Computed values

SrPb₃ in Pm3̄m, cubic; SevenNet-0 (machine-learned potential); energy of mixing from Sr and Pb in the Fm-3m structure: -355.1 meV/atom